Relaxed structures from a DFT study of these cases:
- an O vacancy with 2 Al in place of 2 Hf beside it near the interface of amorphous HfO2 on amorphous InGaZnO4
- an O vacancy near the interface of amorphous HfO2 on amorphous InGaZnO4

They can include metastable forms and reference structures, such as a clean host or a free molecule. Learned potentials proposed many of the starting structures, and made any amorphous part.

A periodic cell (Al2Ga20Hf38In20O159Zn20, charge +2), relaxed in r2SCAN:
259
Lattice="11 0 0 0 11 0 0 0 26.3517" pbc="T T T"
O 7.785 1.043 0.043
O 5.987 8.416 0.12
In 1.652 9.313 0.251
O 4.316 5.733 0.436
O 5.112 0.122 0.486
Ga 0.764 4.372 0.72
O 3.376 8.268 0.698
In 9.418 2.227 0.884
O 10.285 5.625 0.924
Zn 5.189 2.091 0.992
O 0.136 7.989 1.113
O 7.554 9.817 1.542
Zn 6.922 7.513 1.61
O 7.12 5.439 1.67
In 4.796 9.578 1.835
In 1.824 1.07 1.932
In 9.652 9.614 1.869
O 0.706 10.316 1.861
Zn 7.206 0.633 2.022
O 0.697 2.873 1.983
O 1.782 5.393 1.972
O 3.617 2.174 2.182
O 6.639 2.456 2.275
Ga 8.915 5.547 2.304
In 3.596 6.603 2.277
O 8.737 7.506 2.252
Ga 0.602 6.801 2.46
O 9.201 0.872 2.621
O 9.18 3.693 2.674
O 5.327 7.771 2.8
O 3.185 10.465 2.839
Zn 2.893 3.789 2.882
Zn 6.186 4.211 2.935
O 1.939 7.849 3.126
O 4.475 4.862 3.438
O 5.847 10.928 3.366
O 10.414 5.981 3.647
Ga 1.608 9.633 3.599
Zn 4.195 0.968 3.709
In 0.078 3.893 3.799
Zn 8.169 2.439 3.877
O 10.304 9.329 3.919
O 1.24 0.62 4.107
O 7.677 6.016 4.444
In 9.131 7.646 4.535
In 10.215 0.402 4.616
O 1.973 4.033 4.579
In 5.785 7.237 4.786
Ga 6.851 10.418 4.804
O 3.667 6.815 4.913
O 7.304 8.691 4.944
O 6.747 3.31 4.952
O 8.189 0.702 5.215
O 10.225 2.636 5.193
O 3.749 1.762 5.391
O 2.108 9.433 5.447
In 3.662 4.799 5.541
Ga 7.299 4.839 5.822
In 2.071 0.606 6.122
Zn 5.451 2.149 6.071
Ga 3.033 7.992 6.139
O 5.988 0.083 6.29
O 5.688 5.635 6.289
O 9.964 7.551 6.463
O 0.008 10.756 6.499
O 4.819 8.417 6.698
Zn 0.451 8.813 6.793
Ga 10.706 3.05 6.939
Ga 7.795 0.938 7.096
O 8.437 4.889 7.267
O 0.153 4.762 7.411
O 1.864 7.414 7.409
Ga 9.849 6.1 7.541
Ga 4.955 10.096 7.458
O 1.074 1.925 7.63
O 3.347 4.466 7.561
O 6.532 2.223 7.657
O 9.262 2.153 7.748
O 3.228 10.694 7.722
Zn 5.665 6.927 7.779
Zn 1.811 5.594 8.13
O 8.543 10.582 8.087
In 10.482 0.399 8.461
In 7.88 3.485 8.822
O 7.285 7.198 8.761
O 0.728 9.579 8.83
O 5.87 10.379 8.993
Zn 2.124 2.271 9.184
Ga 4.324 4.513 9.201
O 4.574 6.437 9.268
O 10.375 6.696 9.27
In 7.645 9.133 9.26
Ga 2.512 10.004 9.312
Zn 5.588 1.321 9.429
O 4.047 2.64 9.553
O 6.204 4.471 9.76
Ga 0.004 8.345 10.017
O 2.48 5.362 10.086
O 3.749 8.921 10.127
O 7.262 1.946 10.216
O 2.284 0.483 10.328
O 10.227 1.023 10.42
O 9.085 4.016 10.521
Ga 3.246 7.106 10.55
O 9.415 9.117 10.56
Ga 9.774 5.716 10.733
In 6.401 6.495 10.687
O 1.473 2.753 10.988
O 1.475 7.904 11.045
O 6.643 8.749 11.133
O 5.176 0.577 11.32
In 8.416 0.635 11.286
Ga 5.058 9.73 11.255
Zn 0.778 0.66 11.571
In 3.561 1.855 11.588
Zn 6.942 3.373 11.557
Ga 1.885 4.414 11.646
O 8.386 6.522 11.587
O 0.149 5.208 11.855
O 4.545 6.749 11.887
O 3.678 3.923 12.155
In 10.037 3.243 12.318
O 6.412 4.886 12.55
In 8.701 8.466 12.494
O 0.519 10.04 12.646
O 8.08 2.218 12.791
Ga 1.196 8.36 12.924
Ga 4.641 5.236 12.95
O 4.501 9.396 13.018
O 8.315 10.533 12.989
O 10.938 1.614 13.193
O 10.539 7.538 13.321
O 2.856 1.097 13.399
O 2.167 6.781 13.472
O 1.391 3.985 13.588
Zn 7.854 5.738 13.599
O 9.585 4.607 13.893
O 7.404 7.625 13.87
Zn 10.304 10.774 13.918
Zn 5.798 8.467 14.018
Hf 0.371 5.779 14.07
Zn 3.386 10.397 14.165
Hf 7.527 1.194 14.546
Hf 1.545 2.201 14.475
O 4.481 5.569 14.778
O 2.049 8.899 14.793
O 5.863 2.49 15.012
Hf 3.163 7.168 15.313
O 9.04 0.008 15.378
O 7.464 5.011 15.403
O 0.733 0.355 15.53
O 6.16 10.935 15.473
O 8.563 2.418 15.729
O 1.763 5.755 15.818
O 10.309 6.077 15.828
O 4.88 8.338 15.751
O 0.172 2.875 15.86
O 2.931 2.703 15.958
Hf 9.299 4.311 16.044
O 3.352 10.909 16.012
Hf 5.711 4.509 16.088
Hf 4.693 1.448 16.334
Hf 10.099 1.243 16.605
Hf 1.413 9.782 16.622
O 7.566 8.066 16.915
Hf 6.088 9.512 16.991
O 10.902 8.322 17.096
O 2.512 7.834 17.207
Hf 0.616 6.417 17.405
O 5.343 3.117 17.534
Hf 1.769 3.359 17.539
O 5.784 5.887 17.474
O 10.883 4.342 17.632
O 8.409 4.898 17.787
Al 7.403 6.415 17.804
O 10.353 10.633 17.844
O 5.422 0.457 17.913
Hf 9.134 8.835 18.099
O 9.252 2.047 18.293
O 2.301 10.253 18.326
O 0.898 1.791 18.402
O 7.725 10.311 18.4
O 2.039 5.209 18.532
O 3.245 2.46 18.667
O 5.16 9.138 18.756
Hf 3.287 8.438 19.079
O 8.189 7.257 19.154
Al 4.947 2.713 19.286
Hf 9.751 3.855 19.27
O 10.525 6.109 19.329
Hf 9.606 0.478 19.634
Hf 2.392 0.835 19.637
O 1.351 7.886 19.672
Hf 6.194 0.062 19.84
O 6.64 2.209 19.913
O 9.871 9.16 19.971
O 3.683 6.803 20.244
O 4.431 1.143 20.365
Hf 1.388 5.893 20.35
O 8.411 4.721 20.489
O 0.475 0.244 20.619
O 0.371 4.069 20.634
O 9.64 2.216 20.739
O 2.936 9.808 20.657
O 4.789 3.81 20.757
O 8.017 0.086 20.861
Hf 9.155 6.623 20.888
Hf 0.602 9.16 21.125
O 2.217 2.128 21.327
Hf 7.061 3.492 21.485
O 5.852 9.887 21.541
Hf 0.308 2.313 21.83
Hf 4.387 5.696 21.813
O 0.029 7.092 21.756
O 7.837 7.857 21.808
O 6.379 5.334 22.131
O 2.265 5.745 22.159
Hf 4.001 2.278 22.326
Hf 4.002 9.343 22.405
Hf 7.833 9.769 22.4
O 1.977 8.668 22.65
O 9.994 9.577 22.588
O 5.994 2.309 22.822
O 8.881 5.757 22.846
O 3.87 0.268 22.909
O 4.843 7.434 22.927
O 8.368 3.084 23.106
O 3.991 4.215 23.206
O 0.526 0.844 23.444
O 0.21 3.406 23.503
Hf 7.168 6.738 23.486
Hf 1.352 6.954 23.508
O 8.428 0.153 23.992
O 7.125 8.754 24.09
O 3.147 2.131 24.325
Hf 9.519 4.415 24.272
Hf 10.316 10.448 24.403
Hf 7.192 2.014 24.511
O 6.017 0.305 24.559
O 10.933 6.024 24.639
O 3.863 9.318 24.583
O 2.852 6.367 24.715
O 5.749 5.875 24.792
O 0.489 8.641 24.914
Hf 4.027 0.311 24.974
Hf 1.073 2.089 25.003
Hf 3.89 4.361 25.211
O 8.33 6.314 25.262
Hf 4.464 7.435 25.372
O 8.136 3.565 25.592
O 5.459 3.064 25.672
Hf 7.173 10.037 25.77
O 10.684 0.834 25.919
O 10.628 3.386 25.913
Hf 10.004 7.266 25.915
O 9.18 9.265 25.897
O 2.151 3.724 26.002
O 2.275 0.411 26.147
Zn 6.828 4.936 26.177

A periodic cell (Al2Ga20Hf38In20O159Zn20, charge +2), relaxed in r2SCAN:
259
Lattice="11 0 0 0 11 0 0 0 26.3517" pbc="T T T"
O 7.935 1.164 0.044
O 6.088 8.489 0.143
In 1.704 9.378 0.317
O 5.191 0.173 0.512
O 4.367 5.815 0.473
Ga 0.817 4.416 0.71
O 3.44 8.35 0.741
O 10.334 5.673 0.877
Zn 5.233 2.138 1.01
In 9.593 2.2 0.964
O 0.163 8.032 1.134
O 7.651 9.895 1.529
O 7.172 5.498 1.636
Zn 6.954 7.552 1.637
In 9.68 9.599 1.922
In 4.848 9.664 1.893
O 0.711 10.368 1.898
In 1.867 1.108 1.964
O 0.695 2.894 1.968
O 1.811 5.435 1.98
Zn 7.266 0.696 2.088
O 3.639 2.226 2.207
Ga 8.97 5.58 2.242
In 3.611 6.669 2.306
O 8.751 7.527 2.348
O 6.604 2.5 2.379
Ga 0.621 6.835 2.487
O 9.234 0.942 2.717
O 9.198 3.736 2.656
O 5.347 7.823 2.823
Zn 2.932 3.852 2.89
Zn 6.183 4.302 2.862
O 3.181 10.52 2.873
O 1.95 7.903 3.135
O 5.842 10.94 3.429
O 4.5 4.938 3.467
Ga 1.586 9.687 3.625
Zn 4.222 1.029 3.741
O 10.433 5.993 3.651
In 0.069 3.903 3.811
Zn 8.129 2.523 3.893
O 10.308 9.339 3.976
O 1.19 0.686 4.138
O 7.62 6.019 4.538
O 1.968 4.06 4.57
In 9.09 7.641 4.563
In 10.156 0.429 4.651
In 5.756 7.236 4.803
O 3.628 6.851 4.94
Ga 6.805 10.423 4.885
O 7.261 8.694 5.017
O 6.75 3.286 5.083
O 10.143 2.707 5.219
O 8.137 0.7 5.295
O 3.704 1.807 5.42
O 2.039 9.485 5.465
In 3.622 4.829 5.57
Ga 7.223 4.845 5.906
In 1.995 0.678 6.129
Zn 5.398 2.191 6.105
Ga 2.944 8.034 6.131
O 5.593 5.636 6.338
O 5.919 0.096 6.376
O 9.856 7.554 6.526
O 10.926 10.778 6.538
O 4.708 8.472 6.737
Zn 0.334 8.835 6.808
Ga 10.572 3.109 6.973
Ga 7.683 0.986 7.138
O 8.281 4.921 7.419
O 1.765 7.467 7.407
O 0.008 4.815 7.494
Ga 4.816 10.142 7.507
O 0.946 1.978 7.622
O 3.231 4.539 7.593
Ga 9.687 6.14 7.644
O 3.089 10.749 7.739
O 6.403 2.249 7.753
O 9.14 2.198 7.793
Zn 5.476 6.966 7.772
Zn 1.691 5.647 8.107
O 8.392 10.628 8.168
In 10.35 0.436 8.47
O 7.132 7.26 8.73
In 7.744 3.483 8.938
O 0.501 9.561 8.874
O 5.675 10.382 9.104
Zn 1.94 2.308 9.201
Ga 4.137 4.53 9.278
O 4.444 6.438 9.312
In 7.489 9.175 9.313
Ga 2.29 10.003 9.266
O 10.114 6.726 9.404
Zn 5.454 1.416 9.467
O 3.86 2.683 9.562
O 6.035 4.463 9.999
O 3.554 8.877 9.958
O 2.323 5.407 10.143
Ga 10.793 8.383 10.124
O 2.1 0.483 10.3
O 7.141 1.958 10.297
O 10.069 0.992 10.44
In 6.256 6.542 10.567
Ga 3.075 7.136 10.577
O 8.866 4.024 10.675
O 9.166 9.081 10.682
Ga 9.523 5.732 10.854
O 1.251 2.786 10.98
Ga 4.825 9.866 11.03
O 1.306 7.907 11.078
O 6.359 8.71 11.166
In 8.284 0.617 11.336
O 5.013 0.678 11.321
Zn 0.618 0.632 11.589
In 3.343 1.845 11.576
Zn 6.781 3.337 11.716
Ga 1.651 4.434 11.676
O 8.079 6.481 11.75
O 10.903 5.208 11.943
O 4.488 6.653 11.96
O 3.428 3.895 12.171
In 9.861 3.202 12.442
O 0.232 9.949 12.547
In 8.481 8.468 12.655
O 4.042 9.38 12.658
O 7.944 2.131 12.891
Ga 0.998 8.327 12.947
Ga 4.459 5.102 12.991
O 7.978 10.496 13.013
O 10.77 1.546 13.244
O 6.191 4.5 13.155
Zn 5.362 8.107 13.177
O 2.606 1.041 13.34
O 1.923 6.651 13.377
O 10.305 7.508 13.382
O 1.097 3.914 13.62
Zn 7.638 5.788 13.683
O 9.305 4.558 14.046
Zn 10.279 10.709 13.969
Hf 0.115 5.739 14.118
O 7.074 7.713 14.055
Zn 3.241 10.312 14.069
Hf 1.427 2.139 14.499
Hf 7.397 0.956 14.568
O 1.793 8.815 14.719
O 4.128 5.293 14.827
O 5.649 2.156 15.11
O 4.646 7.998 15.071
Hf 2.902 7.049 15.167
O 8.927 10.804 15.376
O 0.642 0.287 15.521
O 6.089 10.649 15.549
O 7.267 5.077 15.633
O 8.382 2.288 15.746
O 1.534 5.658 15.745
Hf 5.446 4.059 15.758
O 2.873 2.617 15.942
O 0.008 2.711 15.919
O 10.107 5.995 15.943
O 3.283 10.725 15.963
Hf 6.163 8.724 16.107
Hf 9.356 4.09 16.187
Hf 4.542 1.115 16.581
Hf 9.957 1.073 16.562
O 6.409 5.848 16.605
Hf 1.387 9.735 16.665
O 7.922 7.962 16.827
O 2.44 7.763 17.097
O 10.88 8.281 17.143
Hf 0.6 6.382 17.408
Hf 1.853 3.277 17.625
O 5.291 3.422 17.56
O 0 4.296 17.602
Al 7.795 6.365 17.713
O 5.173 8.549 17.805
O 8.517 4.767 17.87
O 10.59 10.625 17.871
O 5.598 0.621 18.151
Hf 9.189 8.9 18.186
O 9.425 2.09 18.263
O 2.39 10.232 18.32
O 3.456 2.085 18.415
O 2.162 5.127 18.477
O 8.129 10.554 18.641
O 1.018 1.94 18.811
Hf 3.483 8.399 18.908
O 8.253 7.23 19.148
Al 5.052 2.731 19.265
Hf 10.002 3.884 19.336
O 10.685 6.091 19.318
Hf 9.851 0.581 19.642
Hf 2.634 0.728 19.749
O 1.542 7.921 19.666
Hf 6.541 0.342 19.909
O 6.82 2.412 19.958
O 3.829 6.737 20.068
O 9.957 8.921 20.058
Hf 1.618 5.949 20.316
O 4.632 1.276 20.469
O 8.642 4.782 20.489
O 3.506 9.782 20.467
O 0.676 0.106 20.64
O 4.654 3.869 20.646
O 9.855 2.307 20.746
O 0.59 4.159 20.716
Hf 9.316 6.701 20.895
O 8.338 0.277 21.021
Hf 0.669 9.103 21.147
O 2.381 2.074 21.371
O 6.129 10.005 21.467
Hf 7.429 3.542 21.579
Hf 4.539 5.674 21.715
O 0.203 7.066 21.771
O 7.972 7.891 21.816
Hf 0.509 2.419 21.88
O 6.526 5.275 22.116
O 2.475 5.861 22.131
Hf 4.191 2.337 22.332
Hf 4.278 9.367 22.336
Hf 8.02 9.814 22.411
O 2.196 8.736 22.53
O 10.153 9.552 22.641
O 5.101 7.471 22.705
O 6.203 2.422 22.833
O 8.976 5.761 22.822
O 4.073 0.292 22.896
O 8.7 3.012 23.105
O 4.138 4.265 23.201
O 0.632 0.918 23.462
O 0.447 3.506 23.538
Hf 7.242 6.798 23.461
Hf 1.542 7.048 23.495
O 8.568 0.189 24.016
O 7.217 8.834 24.078
O 3.282 2.155 24.343
Hf 9.677 4.495 24.269
Hf 10.456 10.503 24.431
Hf 7.406 2.043 24.517
O 4.042 9.315 24.546
O 6.141 0.41 24.614
O 0.095 6.1 24.605
O 3.004 6.43 24.689
O 5.824 5.984 24.799
O 0.66 8.711 24.909
Hf 4.143 0.312 24.967
Hf 1.216 2.133 25.026
Hf 3.976 4.436 25.206
O 8.453 6.442 25.206
O 8.186 3.723 25.456
Hf 4.568 7.506 25.477
O 5.534 3.217 25.77
Hf 7.296 10.103 25.797
O 10.694 3.4 25.908
Hf 10.122 7.333 25.857
O 9.302 9.318 25.878
O 10.841 0.856 25.956
O 2.235 3.79 26.014
O 2.395 0.426 26.163
Zn 6.848 4.944 26.163

A periodic cell (Al2Ga20Hf38In20O159Zn20), relaxed in r2SCAN:
259
Lattice="11 0 0 0 11 0 0 0 26.3517" pbc="T T T"
O 7.855 1.115 0.052
O 6.017 8.437 0.14
In 1.681 9.326 0.283
O 4.357 5.751 0.448
O 5.151 0.137 0.503
Ga 0.776 4.381 0.716
O 3.407 8.283 0.703
In 9.517 2.182 0.936
O 10.295 5.631 0.895
Zn 5.21 2.098 1.016
O 0.152 7.988 1.131
O 7.599 9.839 1.532
Zn 6.934 7.526 1.627
O 7.139 5.46 1.669
In 1.837 1.071 1.933
In 4.825 9.599 1.853
In 9.656 9.591 1.897
O 0.702 10.321 1.879
O 0.679 2.865 1.973
O 1.791 5.397 1.978
Zn 7.234 0.648 2.072
O 3.612 2.188 2.196
Ga 8.937 5.55 2.269
In 3.61 6.622 2.262
O 8.745 7.502 2.312
O 6.594 2.461 2.36
Ga 0.616 6.805 2.483
O 9.227 0.892 2.683
O 9.181 3.701 2.671
O 5.331 7.781 2.821
O 3.176 10.476 2.835
Zn 2.913 3.809 2.895
Zn 6.183 4.249 2.928
O 1.953 7.861 3.131
O 5.822 10.897 3.41
O 4.475 4.9 3.46
Ga 1.601 9.647 3.609
Zn 4.199 0.976 3.719
O 10.426 5.968 3.65
In 0.07 3.881 3.803
Zn 8.13 2.46 3.877
O 10.308 9.323 3.95
O 1.22 0.639 4.12
O 7.641 6.012 4.489
In 9.107 7.632 4.541
In 10.188 0.406 4.636
O 1.967 4.036 4.579
In 5.765 7.231 4.808
Ga 6.818 10.405 4.849
O 3.646 6.837 4.947
O 6.741 3.303 5.009
O 7.283 8.68 4.99
O 10.199 2.653 5.208
O 8.157 0.688 5.251
O 3.731 1.768 5.403
O 2.089 9.455 5.452
In 3.633 4.822 5.561
Ga 7.263 4.839 5.866
In 2.037 0.628 6.128
Zn 5.431 2.153 6.081
Ga 2.998 8.016 6.159
O 5.954 0.065 6.345
O 5.647 5.634 6.326
O 9.924 7.545 6.475
O 10.97 10.761 6.522
O 4.774 8.426 6.751
Zn 0.394 8.822 6.812
Ga 10.659 3.07 6.955
Ga 7.745 0.931 7.12
O 8.405 4.885 7.306
O 0.108 4.78 7.445
O 1.812 7.447 7.416
Ga 4.893 10.104 7.512
O 1.026 1.941 7.627
O 3.293 4.537 7.58
Ga 9.796 6.116 7.579
O 6.489 2.221 7.681
O 3.162 10.709 7.731
O 9.222 2.149 7.754
Zn 5.594 6.927 7.817
O 8.478 10.572 8.12
Zn 1.753 5.639 8.172
In 10.416 0.409 8.483
O 7.247 7.191 8.753
In 7.849 3.472 8.852
O 0.621 9.575 8.854
O 5.788 10.386 9.067
Zn 2.032 2.281 9.206
Ga 4.266 4.515 9.22
O 10.325 6.721 9.302
In 7.58 9.119 9.301
Ga 2.405 10.001 9.3
Zn 5.54 1.395 9.436
O 4.551 6.43 9.352
O 3.951 2.664 9.538
O 6.151 4.44 9.747
O 3.678 8.903 10.014
O 2.409 5.419 10.122
Ga 10.919 8.374 10.094
O 7.262 1.926 10.218
O 2.2 0.482 10.323
O 10.161 1.009 10.448
O 9.067 4.009 10.518
Ga 3.195 7.14 10.607
O 9.308 9.109 10.62
Ga 9.719 5.717 10.749
In 6.373 6.439 10.678
O 1.359 2.779 10.982
O 1.425 7.956 11.081
O 6.499 8.72 11.129
Ga 4.967 9.842 11.102
In 8.359 0.596 11.331
O 5.129 0.677 11.306
Zn 0.712 0.619 11.614
In 3.458 1.844 11.594
Zn 6.865 3.283 11.598
O 8.32 6.512 11.587
Ga 1.805 4.425 11.659
O 0.081 5.217 11.871
O 4.514 6.75 11.983
O 3.603 3.914 12.108
In 9.985 3.199 12.306
O 6.352 4.833 12.535
In 8.601 8.435 12.583
O 0.33 9.992 12.616
O 7.985 2.166 12.837
O 4.266 9.445 12.788
Ga 4.591 5.149 12.963
Ga 1.108 8.37 12.97
O 8.168 10.496 13.02
O 10.833 1.582 13.232
O 10.449 7.51 13.341
O 2.712 1.069 13.364
O 2.067 6.718 13.415
Zn 5.505 8.137 13.361
O 1.308 3.941 13.589
Zn 7.777 5.713 13.632
O 9.53 4.55 13.896
O 7.221 7.58 13.857
Zn 10.191 10.752 13.929
Hf 0.267 5.742 14.066
Zn 3.401 10.383 14.169
Hf 1.473 2.162 14.495
Hf 7.395 1.138 14.604
O 1.936 8.855 14.75
O 4.347 5.437 14.77
O 5.759 2.387 15.135
Hf 3.033 7.088 15.221
O 4.766 8.158 15.303
O 7.427 4.888 15.386
O 8.928 10.911 15.411
O 0.662 0.31 15.54
O 6.101 10.86 15.633
O 8.488 2.351 15.727
O 1.66 5.697 15.784
O 10.218 6.053 15.831
O 0.098 2.784 15.931
O 2.837 2.644 15.975
Hf 9.26 4.239 16.054
Hf 5.651 4.536 16.111
O 3.352 10.829 16.051
Hf 4.6 1.401 16.533
Hf 5.993 9.062 16.531
Hf 9.999 1.154 16.571
Hf 1.431 9.775 16.625
O 7.713 8.059 16.862
O 2.489 7.817 17.15
O 10.878 8.324 17.13
O 5.828 6.086 17.312
Hf 0.574 6.407 17.377
Hf 1.734 3.304 17.59
O 5.269 3.323 17.611
O 10.898 4.362 17.599
O 8.416 4.89 17.784
Al 7.466 6.418 17.772
O 10.434 10.658 17.909
O 5.514 0.81 18.187
Hf 9.139 8.888 18.16
O 9.277 2.098 18.269
O 5.119 9.025 18.274
O 2.255 10.259 18.367
O 3.301 2.196 18.504
O 2.065 5.157 18.506
O 7.957 10.472 18.659
O 0.861 1.947 18.758
Hf 3.346 8.447 19.015
O 8.177 7.27 19.142
Al 4.972 2.657 19.274
Hf 9.831 3.913 19.261
O 10.589 6.124 19.31
Hf 9.659 0.59 19.633
Hf 2.458 0.792 19.734
O 1.423 7.904 19.695
Hf 6.382 0.244 19.9
O 6.718 2.335 20.043
O 9.891 8.925 20.06
O 3.758 6.809 20.17
Hf 1.478 5.921 20.323
O 8.486 4.81 20.442
O 4.488 1.219 20.492
O 3.166 9.813 20.602
O 0.481 0.181 20.673
O 4.553 3.827 20.674
O 0.421 4.145 20.693
O 9.635 2.346 20.751
Hf 9.224 6.71 20.85
O 8.173 0.227 21.037
Hf 0.606 9.134 21.145
O 2.241 2.099 21.398
O 5.97 9.919 21.493
Hf 7.391 3.488 21.581
Hf 4.454 5.633 21.721
Hf 0.343 2.399 21.846
O 0.099 7.071 21.784
O 7.877 7.858 21.832
O 6.438 5.248 22.114
O 2.363 5.794 22.133
Hf 4.09 2.319 22.311
Hf 4.128 9.347 22.377
Hf 7.907 9.779 22.43
O 2.067 8.695 22.613
O 10.047 9.535 22.645
O 8.897 5.693 22.814
O 3.967 0.275 22.916
O 6.105 2.424 22.856
O 4.955 7.43 22.864
O 8.605 2.963 23.167
O 4.047 4.245 23.213
O 0.529 0.888 23.458
O 0.338 3.47 23.527
Hf 7.184 6.733 23.457
Hf 1.443 6.981 23.484
O 8.477 0.129 24.045
O 7.141 8.771 24.105
O 3.2 2.143 24.347
Hf 9.588 4.468 24.296
Hf 10.372 10.466 24.427
Hf 7.281 2.037 24.547
O 6.072 0.358 24.592
O 0.012 6.055 24.628
O 3.946 9.317 24.569
O 2.915 6.386 24.718
O 5.787 5.901 24.797
O 0.563 8.669 24.923
Hf 4.079 0.315 24.97
Hf 1.131 2.108 24.999
Hf 3.92 4.382 25.206
O 8.399 6.382 25.214
Hf 4.525 7.462 25.374
O 8.129 3.677 25.53
O 5.487 3.12 25.732
Hf 7.228 10.063 25.791
O 10.643 3.375 25.914
Hf 10.062 7.297 25.885
O 9.237 9.277 25.905
O 10.768 0.832 25.956
O 2.175 3.753 26.011
O 2.332 0.399 26.158
Zn 6.793 4.931 26.198
